{"formula": "bare TiN(100) surface", "case": "reaction 4 PC8H18O3* → P2C16H34O5* + PC8H19O3* + PC8H17O3* + H2O* at a full inhibitor layer of octylphosphonic acid (bound by OctPO3H2 → PC8H18O3* + ½ H2; 5.0 per nm²), 1.78 nm² cell", "xc": "transition-state theory on optB88-vdW//r2SCAN+rVV10", "remark": "r2SCAN+rVV10 missed its lab check on layers' densities and losses; a higher saddle may lie on the way; other bonds change too; the products may lie far above their lowest places; the saddle may be that of another motion; with estimated vibrations", "log10 of the backward rate constant (s⁻¹) at 250 °C": 7.6}
{"formula": "clean tungsten (110) surface", "case": "reaction Hf(NMe2)4 → C8H23HfN4* + H* (by C-H scission; Hf(NMe2)4 = tetrakis(dimethylamido)hafnium) at a full inhibitor layer of pentanenitrile (bound by BuCN → C5H8N* + ½ H2; 2.7 per nm²), 1.48 nm² cell, gas at 10 Pa", "xc": "transition-state theory on optB88-vdW//r2SCAN+rVV10", "remark": "not checked against measurements; a product has no bond to the surface, and might desorb; with estimated vibrations", "log10 of the backward rate constant (s⁻¹) at 250 °C": 10.7}
{"formula": "clean molybdenum (110) surface", "case": "reaction Hf(MeCp)2Me2 → HfC12H13* + H* + CH3* + CH3* (in which further bonds part too; Hf(MeCp)2Me2 = dimethylbis(methylcyclopentadienyl)hafnium), 1.12 nm² cell, gas at 10 Pa", "xc": "transition-state theory on r2SCAN+rVV10", "remark": "this method missed its lab check on sticking probabilities; a higher saddle may lie on the way; crowded by its periodic images; other bonds change too", "log10 of the backward rate constant (s⁻¹) at 250 °C": -3.4, "log10 γ (γ = reaction probability per collision) at 250 °C": 0.0}
{"formula": "a-HfO₂ with a surface OH coverage of 6.7 per nm²", "case": "reaction Hf(NEtMe)4 → HfC12H32N4(H)* (in which the surface's O-H bond parts, with what it took from the surface in brackets; Hf(NEtMe)4 = tetrakis(ethylmethylamido)hafnium) at a full inhibitor layer of butanethiol (bound by BuSH + OH* → C4H9S* + H2O; 3.3 per nm²), 1.19 nm² cell, gas at 10 Pa", "xc": "transition-state theory on HSE06-D3(BJ)//r2SCAN+rVV10", "remark": "not checked against measurements; from a constrained structure, not a true saddle; one patch of a glass that a learned potential made; the top may be a constrained point on the way into the layer; with estimated vibrations", "log10 of the backward rate constant (s⁻¹) at 250 °C": 1.1}
{"formula": "bare Ru(10-10)", "case": "reaction Ru(EtCp)2 → C14H17Ru* + H* (by C-H scission; Ru(EtCp)2 = bis(ethylcyclopentadienyl)ruthenium) at a full inhibitor layer of aniline (bound by aniline → C6H6N* + ½ H2; 3.3 per nm²), 0.92 nm² cell, gas at 10 Pa", "xc": "transition-state theory on optB88-vdW//r2SCAN+rVV10", "remark": "not checked against measurements; its electronic state is in doubt; r2SCAN+rVV10's magnetism here may be an artefact; the inhibitors move aside, over an unknown barrier; with estimated vibrations", "log10 of the backward rate constant (s⁻¹) at 250 °C": 9.3, "log10 γ (γ = reaction probability per collision) at 250 °C": -11.3}